Computed values

| compound | space group | case | method | log tracer diffusion coefficient of Ag (or its upper limit) at 600 K in the perfect crystal [log₁₀ of cm²/s] | log10 of Ag's ionic conductivity (or its upper limit) at 600 K in the perfect crystal, in dynamics under a potential corrected by DFT [S/cm] | activation energy of Ag's diffusion in the perfect crystal, in dynamics under a potential corrected by DFT [eV] |
|---|---|---|---|---|---|---|
| tetragonal ordered CsAgI0.5Br1.5 | P-4m2, No. 115 | element: Ag, temperature: 600, vacancies: 0 | PET-MAD corrected by r²SCAN+rVV10, by classical dynamics | -4.79 | -0.29 | 0.12 |